Simulation summary

According to DFT-LDA, NbSn2S6 (P-31m, no. 162) has a density of states within about 0.2 eV of the Fermi level of 0.262 states/eV per atom.